Calculated properties

formula  symmetry  system  method  result
Cu4ZrTe4  P-43m  (100) surface  r2SCAN+rVV10  surface formation energy 0.47 J/m2
As<sub>2</sub>Pt<sub>2</sub>Sr  P2<sub>1</sub>/c, #14  -  r2SCAN+rVV10  net magnetization 0.00 Bohr magnetons per atom
ordered Cd<sub>0.2</sub>Zn<sub>0.8</sub>Te  P3m1, #156  neutral V<sub>Zn</sub> center  DFT-r2SCAN  total magnetic moment difference (cell with one vacancy minus perfect cell) 0.00 μ_B
CaAl(HPO<sub>4</sub>)(PO<sub>4</sub>)·2H<sub>2</sub>O(001) surface  P2<sub>1</sub>, #4  -  r2SCAN+rVV10  IP 6.14 eV